DFT results

formula	theory	remark	lowest hopping diffusion barrier [eV]
single W adatom on Pd-substituted Ru(0001) (Pd in 1/4 of the top layer)	r²SCAN+rVV10	not checked against measurements; the added element's arrangement is assumed	1.763
adsorbed Ge monomer on ML 1T-ZrS$_{2}$	HSE06//r²SCAN+rVV10	the same calculation in r2SCAN+rVV10 missed its lab check on barriers; the program warned about an electronic state; may depend on the cell and k-mesh	0.539
a single Ni adatom on W(110) under 1.5% of biaxial compression	RPBE	not checked against measurements	0.449
single Cl adatom on the Ta(100) surface	RPBE	the same calculation in r2SCAN+rVV10 missed its lab check on barriers	0.121